Computed values

formula & space group & method & result \\
\hline
Rb₃BN₂ & No. 58 & r2SCAN+rVV10 & heat of formation -0.54 eV/atom \\
LiIn₂AlF₆ & No. 225 & r²SCAN & volume 13.4 Å3/atom \\
Sr₂AgAuGe₂ & No. 187 & r²SCAN & theoretical electronic band gap 0.00 eV \\
NaLiPb₂ & No. 166 & r2SCAN+rVV10 & volume 25.7 Å3/atom \\
RbSnBr₃ & No. 26 & r2SCAN+rVV10 & electron density-of-states effective mass 0.52 m₀; lightest principal electron mass 0.09 m₀; electron effective mass in the heaviest direction 1.59 m₀; vertical energy gap from the conduction band edge to the next band up 0.45 eV; hole DOS mass 0.31 m₀; hole effective mass in the lightest direction 0.14 m₀ \\
CuPt-ordered GaAlAs₂ & - & optB86b-vdW & volumetric mass density 4.42 g/cm³; energy above the convex hull of competing phases 4 meV per atom \\
TlAlMo₂O₈ & No. 164 & r²SCAN & ion-clamped dielectric constant (r²SCAN) 3.26 \\
CaCo₂B₂ & No. 139 & r²SCAN & r2SCAN resistivity of a square wire of width 8 nm at 300 K 44.2 μΩ·cm \\
YCoIn₅ & No. 123 & r²SCAN & volume 22.0 Å3/atom \\
SrInAsO & No. 160 & r2SCAN with independent particles and r2SCAN's gap & ε_∞ (IPA) 7.31; polarization-dependent absorption edge shift 1.13 eV \\
NaCaAs & No. 189 & r²SCAN & volumetric mass density 3.15 g/cm³; energy above the convex hull of competing phases 19 meV per atom; E_coh per atom 3.04 eV/atom \\
Ag₂HgSiTe₄ & No. 111 & r2SCAN+rVV10 & total magnetic moment per atom 0.00 Bohr magnetons per atom \\
CsNi₂Te₃ & No. 164 & r2SCAN+rVV10 & theoretical direct gap E_g^dir 0.51 eV \\
PbZrS3 & Pnma & PBEsol & high-frequency dielectric constant 10.13; lowest optical phonon frequency at Γ 25 cm⁻¹; wavenumber of the highest vibrational mode at the Brillouin zone center with TO–LO splitting 337 cm⁻¹; mean polar phonon frequency 83 cm⁻¹ \\
InAsTe₂ & No. 166 & r2SCAN+rVV10 & volumetric mass density 6.57 g/cm³; energy above the convex hull of competing phases 162 meV per atom; E_coh per atom 2.78 eV/atom; electronic DOS g(E_F) 0.12 per eV per atom \\
ZrTaCN & No. 123 & r²SCAN & heat of formation -1.23 eV/atom \\